Relaxed structures from a DFT study of N on C's site at the C core of the 90° Shockley partial in SiC (F-43m)

They can include metastable forms and reference structures, such as a clean host or a free molecule. Learned potentials proposed many of the starting structures, and made any amorphous part.

The defect in the dipole's cell (C287NSi288, charge -1), relaxed in r2SCAN:
576
Lattice="15.0888 -15.1411 0.0158 16.9147 15.1411 -0.0209 0 0 12.3218" pbc="T T T"
Si 17.457 -12.284 0.012
C 12.052 -10.417 0.01
Si 13.834 -9.777 0.01
C 8.443 -7.882 0.017
C 13.821 -7.886 0.007
Si 15.605 -7.253 0.007
Si 20.9 -7.255 0.005
C 15.644 -5.367 0.006
C 20.923 -5.38 0.009
Si 22.69 -4.787 0.029
Si 6.604 -4.695 0.011
Si 17.427 -4.733 0.005
C 22.753 -2.901 0.012
C 27.836 -2.919 0.004
C 6.527 -2.803 0.007
C 12.198 -2.826 0.001
Si 2.875 -2.196 0.011
Si 14.037 -2.2 0.003
C 2.614 -0.308 0.032
C 14.299 -0.316 0.004
Si 0.81 0.321 0.004
Si 6.053 0.361 0.017
C 16.284 2.211 -0.001
C 27.264 2.155 0.004
Si 18.083 2.841 -0.004
Si 29.041 2.831 -0.007
Si 12.83 2.894 0.001
C 18.158 4.735 0.001
C 23.551 4.68 0.028
C 12.869 4.764 0.007
Si 25.351 5.333 0.005
Si 14.634 5.373 0.004
Si 19.953 5.354 0.005
C 9.336 7.25 -0.005
C 14.637 7.254 0.007
C 19.97 7.254 0.003
Si 11.104 7.849 0.02
Si 16.403 7.885 0.001
Si 21.759 7.888 0.007
C 11.078 9.715 0.048
C 16.363 9.774 -0.004
C 21.733 9.791 -0.004
Si 12.827 10.352 0.006
Si 18.129 10.407 -0.007
C 18.029 12.298 -0.015
Si 10.919 0.495 0.139
Si 23.54 2.756 0.063
Si 24.52 -2.321 0.177
C 25.055 -0.5 0.604
Si 8.819 0.503 1.166
C 26.589 -0.496 1.314
C 9.412 -2.734 1.45
C 13.05 -12.937 1.546
C 14.736 -10.408 1.549
C 20.029 -10.367 1.531
Si 16.503 -9.77 1.548
C 11.129 -7.888 1.547
C 16.488 -7.887 1.546
C 21.773 -7.881 1.539
Si 12.929 -7.253 1.549
Si 18.256 -7.249 1.545
C 12.967 -5.355 1.548
C 18.289 -5.37 1.545
C 7.551 -5.298 1.548
Si 9.37 -4.662 1.51
Si 14.772 -4.73 1.546
C 20.149 -2.869 1.539
C 14.884 -2.84 1.547
Si 11.344 -2.152 1.527
Si 16.698 -2.205 1.541
C 22.173 -0.383 1.49
C 16.942 -0.32 1.526
Si 18.76 0.312 1.499
Si 30.172 0.312 1.511
C 3.26 2.228 1.534
C 13.653 2.22 1.543
C 18.966 2.2 1.529
C 8.45 2.319 1.466
Si 15.432 2.847 1.542
Si 20.794 2.804 1.534
Si 4.982 2.904 1.517
Si 10.204 2.946 1.525
C 15.5 4.737 1.544
C 20.851 4.709 1.542
C 26.244 4.666 1.539
C 10.219 4.799 1.538
Si 6.695 5.402 1.509
Si 11.992 5.378 1.546
Si 17.28 5.365 1.542
C 17.293 7.259 1.542
C 22.669 7.252 1.549
Si 13.749 7.87 1.548
Si 19.074 7.889 1.541
C 13.712 9.749 1.549
C 19.042 9.787 1.536
Si 15.463 10.393 1.537
Si 20.823 10.43 1.536
C 15.366 12.28 1.523
Si 17.107 12.929 1.523
C 16.885 14.82 1.518
Si 14.812 -12.295 1.55
Si 11.13 -9.802 1.552
Si 23.541 -7.293 1.552
Si 7.546 -7.231 1.559
C 23.538 -5.443 1.56
Si 20.057 -4.751 1.55
Si 25.288 -4.839 1.627
C 3.824 -2.813 1.556
Si 21.915 -2.267 1.554
Si 26.962 -2.33 1.556
Si 5.612 -2.145 1.569
C 5.336 -0.256 1.613
C 11.762 -0.298 1.591
Si 3.481 0.343 1.564
Si 13.509 0.326 1.562
Si 26.266 2.731 1.552
Si 22.656 5.33 1.567
C 11.988 7.244 1.558
C 25.259 -2.996 1.716
C 24.383 2.107 1.655
Si 23.917 0.237 1.868
C 9.097 -0.276 2.894
Si 8.606 -2.105 3.022
C 29.276 -0.338 3.01
Si 21.336 0.271 3.02
Si 27.401 0.266 2.963
Si 7.58 2.947 3.015
C 7.579 4.803 3.043
C 15.713 -12.928 3.089
Si 17.463 -12.286 3.093
C 12.049 -10.424 3.089
C 17.393 -10.403 3.087
Si 13.832 -9.781 3.088
Si 19.147 -9.759 3.082
C 8.443 -7.884 3.096
C 13.821 -7.89 3.087
C 19.128 -7.888 3.084
Si 15.604 -7.256 3.086
Si 20.889 -7.272 3.081
Si 10.238 -7.229 3.085
C 15.644 -5.369 3.085
C 20.899 -5.415 3.087
C 10.259 -5.304 3.072
Si 22.661 -4.844 3.094
Si 12.083 -4.705 3.087
Si 17.427 -4.733 3.084
Si 6.655 -4.638 3.094
C 22.674 -3.018 3.089
C 17.537 -2.85 3.081
C 27.844 -2.904 3.103
C 12.169 -2.808 3.097
C 6.646 -2.67 3.092
Si 2.867 -2.199 3.089
Si 14.032 -2.193 3.092
Si 19.319 -2.221 3.078
C 2.622 -0.307 3.087
C 14.305 -0.312 3.113
C 19.549 -0.335 3.057
Si 0.822 0.322 3.07
Si 10.873 0.348 3.092
Si 16.11 0.318 3.087
C 11.018 2.241 3.061
C 16.292 2.21 3.079
C 21.662 2.156 3.097
C 27.241 2.162 3.064
C 5.823 2.352 3.069
Si 18.091 2.839 3.074
Si 29.031 2.821 3.06
Si 12.796 2.852 3.078
C 12.849 4.736 3.085
C 18.164 4.735 3.079
C 23.548 4.683 3.128
Si 25.352 5.33 3.086
Si 9.342 5.399 3.075
Si 14.623 5.36 3.083
Si 19.96 5.355 3.083
C 14.63 7.245 3.086
C 9.336 7.255 3.084
C 19.98 7.264 3.081
Si 11.106 7.845 3.104
Si 16.399 7.88 3.081
Si 21.773 7.904 3.085
C 11.087 9.7 3.131
C 16.359 9.77 3.077
C 21.764 9.829 3.076
Si 12.825 10.356 3.095
Si 18.125 10.405 3.074
C 18.023 12.295 3.065
Si 14.463 12.916 3.056
Si 6.016 0.5 3.216
Si 23.53 2.761 3.185
Si 24.353 -2.345 3.268
C 23.848 -0.515 3.729
Si 8.11 0.51 4.251
C 22.309 -0.503 4.406
C 26.734 -0.382 4.547
C 13.036 -12.94 4.622
Si 14.807 -12.3 4.628
C 14.733 -10.412 4.629
C 20.028 -10.363 4.631
Si 11.148 -9.779 4.63
Si 16.501 -9.773 4.627
C 11.139 -7.875 4.624
C 16.486 -7.889 4.627
C 21.775 -7.878 4.622
Si 18.253 -7.253 4.624
Si 23.542 -7.283 4.638
Si 7.546 -7.231 4.638
Si 12.934 -7.248 4.625
C 12.972 -5.355 4.623
C 18.284 -5.376 4.625
C 23.54 -5.426 4.647
C 7.551 -5.301 4.633
Si 20.052 -4.764 4.622
Si 9.368 -4.664 4.623
Si 14.775 -4.73 4.626
C 20.134 -2.892 4.624
C 3.807 -2.831 4.624
C 14.891 -2.845 4.627
C 9.405 -2.735 4.62
Si 21.896 -2.324 4.61
Si 26.956 -2.271 4.632
Si 16.701 -2.204 4.622
Si 5.577 -2.146 4.629
C 16.946 -0.321 4.624
Si 3.419 0.335 4.646
Si 13.445 0.337 4.647
Si 18.742 0.315 4.605
Si 30.152 0.309 4.57
C 3.253 2.229 4.622
C 13.642 2.221 4.622
C 18.955 2.205 4.619
C 8.439 2.322 4.55
Si 15.429 2.843 4.618
Si 20.776 2.818 4.622
Si 26.337 2.81 4.637
Si 4.978 2.91 4.62
Si 10.197 2.901 4.6
C 15.498 4.734 4.622
C 20.845 4.719 4.629
C 26.279 4.711 4.622
C 10.215 4.771 4.612
Si 22.649 5.341 4.649
Si 6.697 5.401 4.595
Si 11.986 5.368 4.628
Si 17.279 5.363 4.619
C 11.985 7.237 4.641
C 17.292 7.256 4.62
C 22.666 7.259 4.631
Si 13.749 7.864 4.628
Si 19.073 7.884 4.62
C 13.713 9.741 4.629
C 19.038 9.78 4.614
Si 15.462 10.394 4.617
Si 20.817 10.421 4.614
C 15.364 12.285 4.604
Si 17.108 12.93 4.603
C 16.887 14.823 4.584
Si 25.296 -4.827 4.686
C 25.273 -2.975 4.742
Si 11.301 -2.155 4.653
C 5.163 -0.282 4.682
C 11.58 -0.269 4.695
C 24.556 2.142 4.741
Si 24.988 0.265 4.948
C 7.826 -0.282 5.962
Si 21.509 0.257 6.048
Si 8.325 -2.138 6.094
C 19.641 -0.338 6.106
C 29.358 -0.341 6.126
Si 27.567 0.265 6.08
C 21.694 2.153 6.142
C 5.874 2.258 6.145
Si 7.59 2.934 6.103
C 7.578 4.793 6.13
C 18.029 12.298 6.146
Si 14.466 12.907 6.146
C 15.707 -12.928 6.171
Si 17.457 -12.284 6.173
C 12.053 -10.416 6.171
C 17.393 -10.398 6.169
Si 13.835 -9.777 6.171
Si 19.145 -9.741 6.163
C 8.443 -7.882 6.178
C 13.822 -7.885 6.168
C 19.134 -7.869 6.164
Si 15.606 -7.253 6.168
Si 20.899 -7.254 6.161
Si 10.241 -7.24 6.165
C 15.645 -5.366 6.168
C 20.922 -5.379 6.168
C 10.273 -5.329 6.152
Si 22.689 -4.787 6.178
Si 6.604 -4.695 6.172
Si 12.093 -4.715 6.163
Si 17.428 -4.733 6.165
C 22.753 -2.902 6.198
C 27.835 -2.918 6.173
C 6.527 -2.803 6.167
C 12.198 -2.826 6.162
C 17.546 -2.847 6.168
Si 2.875 -2.196 6.172
Si 14.037 -2.2 6.164
Si 19.337 -2.215 6.154
C 2.614 -0.308 6.193
C 14.299 -0.316 6.165
Si 0.81 0.321 6.165
Si 16.098 0.322 6.153
Si 6.053 0.361 6.178
C 16.284 2.211 6.16
C 27.265 2.157 6.166
C 11.074 2.345 6.155
Si 18.083 2.841 6.156
Si 23.541 2.758 6.224
Si 29.042 2.831 6.155
Si 12.83 2.894 6.162
C 18.158 4.735 6.162
C 23.551 4.682 6.19
C 12.869 4.764 6.167
Si 25.351 5.334 6.166
Si 9.343 5.39 6.151
Si 14.634 5.373 6.164
Si 19.953 5.354 6.166
C 9.335 7.252 6.163
C 14.637 7.254 6.167
C 19.97 7.254 6.163
Si 11.104 7.851 6.183
Si 16.403 7.885 6.161
Si 21.759 7.888 6.168
C 11.077 9.717 6.212
C 16.363 9.774 6.157
C 21.733 9.791 6.157
Si 12.826 10.353 6.169
Si 18.129 10.408 6.154
Si 24.519 -2.317 6.327
Si 10.919 0.495 6.3
C 25.056 -0.499 6.761
Si 8.819 0.503 7.327
C 26.589 -0.495 7.476
C 9.411 -2.734 7.611
C 8.451 2.319 7.627
C 13.051 -12.937 7.708
Si 14.813 -12.294 7.711
C 14.737 -10.407 7.71
C 20.03 -10.364 7.692
Si 11.13 -9.802 7.712
Si 16.504 -9.769 7.709
C 11.129 -7.888 7.708
C 16.49 -7.885 7.708
C 21.774 -7.875 7.7
Si 12.929 -7.253 7.71
Si 23.54 -7.288 7.717
Si 7.546 -7.231 7.72
Si 18.258 -7.248 7.704
C 12.967 -5.355 7.709
C 18.292 -5.368 7.707
C 23.533 -5.421 7.731
C 7.551 -5.298 7.709
Si 20.058 -4.753 7.704
Si 9.37 -4.662 7.671
Si 14.772 -4.729 7.707
C 20.166 -2.87 7.717
C 3.825 -2.812 7.716
C 14.882 -2.84 7.71
Si 21.909 -2.256 7.691
Si 26.957 -2.328 7.721
Si 11.343 -2.152 7.687
Si 16.695 -2.203 7.703
Si 5.613 -2.144 7.73
C 22.178 -0.394 7.662
C 16.941 -0.319 7.688
Si 3.482 0.344 7.725
Si 13.508 0.326 7.722
Si 18.757 0.315 7.658
Si 30.173 0.312 7.672
C 3.26 2.229 7.694
C 13.653 2.219 7.703
C 18.965 2.202 7.69
Si 26.269 2.731 7.713
Si 15.432 2.847 7.702
Si 20.792 2.805 7.695
Si 4.983 2.905 7.678
Si 10.204 2.945 7.687
C 15.5 4.737 7.704
C 20.851 4.71 7.705
C 26.244 4.665 7.7
C 10.22 4.798 7.7
Si 22.655 5.33 7.729
Si 6.696 5.404 7.669
Si 11.993 5.377 7.707
Si 17.28 5.366 7.702
C 11.989 7.243 7.719
C 17.293 7.26 7.702
C 22.669 7.253 7.71
Si 13.751 7.869 7.709
Si 19.074 7.89 7.702
C 13.713 9.748 7.71
C 19.042 9.787 7.697
Si 15.464 10.393 7.698
Si 20.823 10.43 7.696
C 15.367 12.279 7.685
Si 17.108 12.929 7.685
C 16.885 14.821 7.68
Si 25.293 -4.839 7.789
C 5.336 -0.256 7.774
C 11.762 -0.298 7.752
C 24.382 2.106 7.819
C 25.235 -2.991 7.888
Si 23.923 0.239 8.022
C 9.097 -0.276 9.055
Si 27.402 0.267 9.124
C 12.049 -10.424 9.25
C 17.396 -10.4 9.249
Si 13.833 -9.781 9.249
Si 19.15 -9.756 9.243
C 13.822 -7.889 9.248
C 19.134 -7.879 9.245
Si 15.605 -7.255 9.247
Si 20.896 -7.267 9.242
Si 10.238 -7.23 9.245
C 15.645 -5.368 9.246
C 20.911 -5.392 9.249
C 10.258 -5.305 9.233
Si 12.082 -4.705 9.248
Si 17.428 -4.732 9.245
C 17.538 -2.849 9.242
Si 2.868 -2.198 9.25
Si 19.314 -2.216 9.24
Si 8.605 -2.106 9.183
C 2.623 -0.307 9.248
C 19.546 -0.333 9.218
C 29.276 -0.338 9.171
Si 0.823 0.323 9.231
Si 16.107 0.32 9.248
Si 21.328 0.275 9.179
C 11.018 2.24 9.222
C 16.291 2.211 9.24
C 27.242 2.162 9.225
C 5.823 2.353 9.23
Si 18.089 2.841 9.235
Si 29.032 2.821 9.221
Si 7.58 2.947 9.176
Si 12.796 2.851 9.238
C 12.85 4.735 9.246
C 18.164 4.736 9.24
C 7.579 4.805 9.204
Si 25.351 5.329 9.247
Si 9.343 5.399 9.235
Si 14.624 5.36 9.244
Si 19.959 5.357 9.244
C 14.631 7.244 9.247
C 9.337 7.259 9.244
C 19.979 7.265 9.241
Si 16.4 7.88 9.242
Si 21.773 7.904 9.246
C 16.36 9.77 9.238
C 21.764 9.829 9.237
Si 18.126 10.405 9.235
C 18.024 12.295 9.225
Si 14.463 12.915 9.216
C 15.715 -12.926 9.25
Si 17.465 -12.284 9.254
C 8.443 -7.885 9.257
Si 22.664 -4.852 9.259
Si 6.655 -4.638 9.255
N 22.685 -3.014 9.263
C 27.842 -2.905 9.263
C 12.167 -2.808 9.258
C 6.646 -2.67 9.253
Si 14.029 -2.192 9.252
C 14.304 -0.312 9.273
Si 10.873 0.347 9.253
C 21.661 2.154 9.258
Si 23.528 2.761 9.346
C 23.548 4.681 9.289
Si 11.109 7.844 9.264
C 11.089 9.7 9.291
Si 12.829 10.355 9.255
Si 24.367 -2.337 9.431
Si 6.017 0.501 9.377
C 23.842 -0.538 9.885
Si 8.11 0.51 10.411
C 22.305 -0.523 10.546
C 26.73 -0.385 10.706
Si 30.152 0.309 10.731
C 8.439 2.322 10.711
C 16.887 14.823 10.745
C 13.036 -12.94 10.783
Si 14.808 -12.299 10.789
C 14.733 -10.411 10.79
C 20.029 -10.361 10.792
Si 11.147 -9.781 10.791
Si 16.502 -9.772 10.789
C 11.138 -7.876 10.785
C 16.487 -7.888 10.787
C 21.776 -7.874 10.783
Si 18.254 -7.252 10.787
Si 23.542 -7.28 10.796
Si 7.545 -7.232 10.798
Si 12.934 -7.248 10.786
C 12.971 -5.355 10.783
C 18.286 -5.375 10.786
C 23.537 -5.407 10.8
C 7.551 -5.301 10.794
Si 20.052 -4.766 10.791
Si 25.304 -4.831 10.847
Si 9.367 -4.664 10.784
Si 14.774 -4.73 10.787
C 20.151 -2.895 10.77
C 3.807 -2.831 10.785
C 14.889 -2.845 10.786
C 9.405 -2.736 10.781
Si 21.891 -2.317 10.795
Si 26.956 -2.273 10.79
Si 11.301 -2.155 10.814
Si 16.697 -2.203 10.782
Si 5.578 -2.146 10.79
C 5.164 -0.282 10.843
C 16.943 -0.32 10.783
Si 3.42 0.335 10.807
Si 13.444 0.337 10.808
Si 18.737 0.318 10.767
C 3.254 2.23 10.783
C 13.642 2.221 10.783
C 18.953 2.206 10.779
Si 15.429 2.843 10.78
Si 20.773 2.821 10.782
Si 26.335 2.806 10.797
Si 4.979 2.911 10.781
Si 10.198 2.9 10.76
C 15.498 4.735 10.783
C 20.844 4.72 10.788
C 26.277 4.708 10.783
C 10.216 4.77 10.771
Si 22.648 5.341 10.81
Si 6.697 5.402 10.756
Si 11.987 5.367 10.788
Si 17.279 5.363 10.781
C 11.987 7.236 10.8
C 17.292 7.256 10.782
C 22.666 7.259 10.791
Si 13.75 7.863 10.789
Si 19.073 7.885 10.781
C 13.715 9.74 10.789
C 19.038 9.78 10.775
Si 15.464 10.394 10.777
Si 20.818 10.421 10.775
C 15.366 12.285 10.763
Si 17.109 12.931 10.763
C 25.26 -2.978 10.896
C 11.58 -0.269 10.856
C 24.551 2.131 10.897
Si 24.986 0.255 11.113
C 7.826 -0.282 12.122
Si 21.5 0.26 12.218
Si 27.565 0.264 12.242
C 15.707 -12.928 12.332
C 17.393 -10.398 12.33
Si 19.145 -9.742 12.325
C 19.134 -7.869 12.326
Si 10.241 -7.24 12.326
C 10.273 -5.33 12.313
Si 12.093 -4.715 12.324
C 17.545 -2.847 12.319
Si 19.336 -2.217 12.314
Si 8.325 -2.138 12.255
C 19.638 -0.34 12.262
C 29.358 -0.341 12.286
Si 16.098 0.322 12.314
C 21.692 2.154 12.295
C 5.874 2.258 12.306
C 11.074 2.345 12.315
Si 7.59 2.934 12.264
C 7.578 4.793 12.289
Si 9.344 5.389 12.308
Si 14.467 12.907 12.303
